body-centered cubic elemental potassium, (111)-oriented surface, 12.0 Å thick film / PBEsol / surface energy γ 0.15 J/m2; vs expt.: K (Im-3m): mean surface energy = 0.12 J/m²
HfZrO4 in Cmmm, (100) surface, 10.3 Å film / LDA (remark: doubtful: it includes the strain energy of another functional's geometry) / surface energy γ 1.37 J/m2
monoclinic ordered Hf$_{0.5}$Ti$_{0.5}$Si in P2$_1$/m, (010)-oriented surface, 5.5 Å thick film / SevenNet-0 (machine-learned potential) / surface energy γ 1.86 J/m2
orthorhombic NbMo in Cmmm, (010)-oriented surface, 11.5 Å thick film / PBE / surface energy γ 2.45 J/m2
monoclinic ordered Sc$_{0.4}$In$_{0.2}$Al$_{0.4}$N in C2/m, (100)-oriented surface, 4.4 Å thick film / PBEsol / surface energy γ 3.10 J/m2
wurtzite CdS in P63mc, (11-20) surface, 8.3 Å film / PBEsol+D3(BJ) / surface energy γ 0.66 J/m2
alpha-trilithium antimonide, (0001)-oriented surface, 16.7 Å thick film / PBE / surface energy γ 0.35 J/m2
layered hexagonal aluminium nitride, (0001)-oriented surface, 6.3 Å thick film / PET-OMat-S (machine-learned potential) / surface energy γ 0.75 J/m2
monoclinic cobalt diarsenide, (001)-oriented surface, 8.0 Å thick film / rVV10 (remark: doubtful: it includes the strain energy of another functional's geometry) / surface energy γ 1.20 J/m2
orthorhombic Hg$_2$MgSTe$_2$ in Imm2, (100)-oriented surface, 8.9 Å thick film / r2SCAN (remark: doubtful: it includes the strain energy of another functional's geometry) / surface energy γ 0.25 J/m2
Pt in Fm-3m, (001) surface, 13.7 Å film / EAM (force field) / surface energy γ 1.65 J/m2; vs expt.: Pt (Fm-3m): mean surface energy = 2.28 J/m² (polycrystal)
NbRh in P4/mmm, (110) surface, 4.0 Å film / PBEsol / surface energy γ 2.68 J/m2
trigonal Cu$_2$Al$_3$ in P-3m1, (10-10)-oriented surface, 7.2 Å thick film / PBEsol (remark: doubtful: it includes the strain energy of another functional's geometry) / surface energy γ 1.63 J/m2
rhombohedral AgLiCl$_2$ in R-3m, (10-10)-oriented surface, 7.5 Å thick film / PBE (remark: doubtful: it includes the strain energy of another functional's geometry) / surface energy γ 0.29 J/m2
trigonal TaGeSi in P3$_2$12, (0001)-oriented surface, 13.3 Å thick film / PBEsol / surface energy γ 2.27 J/m2
tetragonal TiNiSi in P4/nmm, (001)-oriented surface, 6.2 Å thick film / PBE / surface energy γ 1.77 J/m2
orthorhombic magnesium silicon nitride in Pna2$_1$, (010)-oriented surface, 12.9 Å thick film / AM05 (remark: doubtful: it includes the strain energy of another functional's geometry) / surface energy γ 2.12 J/m2
orthorhombic ordered Mg$_{0.5}$Zn$_{0.5}$O in Pmn2$_1$, (100)-oriented surface, 9.9 Å thick film / revPBE (remark: doubtful: it includes the strain energy of another functional's geometry) / surface energy γ 0.99 J/m2
C54 titanium disilicide in Fddd, (001)-oriented surface, 10.7 Å thick film / WC (remark: doubtful: it includes the strain energy of another functional's geometry) / surface energy γ 2.10 J/m2
orthorhombic CrCS in Pmn2$_1$, (100)-oriented surface, 4.3 Å thick film / MACE-MPA-0 (machine-learned potential) (remark: doubtful: the cell's symmetry or starting geometry may have kept it from a lower structure) / surface energy γ 0.89 J/m2
orthorhombic ZnBi in Pbca, (001)-oriented surface, 4.2 Å thick film / PBE / surface energy γ 0.22 J/m2
trigonal ordered HgSe$_{0.5}$Te$_{0.5}$ in P3m1, (11-20)-oriented surface, 6.9 Å thick film / PBE (remark: doubtful: the cell's symmetry or starting geometry may have kept it from a lower structure) / surface energy γ 0.08 J/m2
zinc-blende AlAs in F-43m, (110) surface, 10.1 Å film / r2SCAN (remark: doubtful: it includes the strain energy of another functional's geometry) / surface energy γ 0.86 J/m2
orthorhombic FeCoB$_2$ in Pmn2$_1$, (100)-oriented surface, 9.0 Å thick film / PBEsol (remark: doubtful: it includes the strain energy of another functional's geometry) / surface energy γ 3.43 J/m2